With r²SCAN+rVV10, we obtain for H2 adsorbed on TiN(111) with a complete layer of O on the next layer's N sites and H on every third O, carrying the product of O-H* + MoO2Br2 → O-MoO2Br* + HBr (cell footprint 0.93 nm²) (remark: the reference surface relaxed to a lower form) a d_min(H_mol–H_surf) of 2.38 angstrom and an adsorbate net charge from Bader analysis of 0.00 e.

Calculations on H2 adsorbed on Mo(C6H6)* on a-HfO2 (6.7 OH/nm², formed via Mo(C6H6)2 → Mo(C6H6)* + C6H6) (cell footprint 1.19 nm²) with r²SCAN+rVV10 (remark: one patch of a glass that a learned potential made; the precursor's own reaction is doubtful; the reference surface relaxed to a lower form) yield a d_min(H_mol–H_surf) of 2.42 angstrom and an adsorbate net charge from Bader analysis of 0.00 e.